Computed values

crystal; symmetry; case; theory; cell volume per atom [Å^3/atom]
Ti3NbO8; Cm; -; MACE-MPA-0 (machine-learned potential); 12.8
VTaCN; Pmm2; +0.75% uniaxial strain along [100]; GGA-PBE; 10.2